First-principles data

With r2SCAN+rVV10 with HSE06 band edges, we obtain for interstitial H in CdZnSe2 [Pmn21] a charge-state transition level (1+/1−) referenced to the VBM of 1.32 eV and a charge-state transition level (1+/1−) under the CBM of 0.52 eV.
Calculations on O vacancy in β-AgVO3 [Cm] (site 2a at 0.43 0 0.85) with DD-RSH-CAM yield a charge-state transition level (2+/1+) referenced to the VBM of 0.98 eV, a charge-state transition level (2+/1+) under the CBM of 2.77 eV, a charge-state transition level (1+/1−) referenced to the VBM of 2.89 eV and a charge-state transition level (1+/1−) under the CBM of 0.86 eV.